DFT results

We ran DFT-r2SCAN on the (121) Cu4 Si4 Y3 surface (Immm) (terminated by Cu over Si) and found that its tensile surface stress averaged over directions is 1.2 N/m.
We ran DFT-r2SCAN on the (102) Ba1 F1 Mn1 P1 surface (P4/nmm) (terminated by MnF over Ba) and found that its tensile surface stress averaged over directions is 0.7 N/m.
We ran r2SCAN+U+rVV10 on the (110) C8H16Mn3N6O16 surface (P-1) (terminated by a half layer of H over a half layer of H and OH) and found that its tensile surface stress averaged over directions is 0.4 N/m.
When the (10-11) Ga2 La2 Te1 surface (R-3m) (terminated by La over Ga) is calculated with r2SCAN+rVV10, the tensile surface stress averaged over directions is 0.6 N/m.